Calculated properties

## tetragonal ordered Mg0.25Cd0.25Hg0.5Te0.375Se0.625 (space group I4mm)
r²SCAN results
remark: doubtful: the cell and its end members may not have kept one structure
excess enthalpy over a mechanical mixture of P4mm MgCdHg2Te4 and P4mm MgCdHg2Se4: 43.89 meV atom⁻¹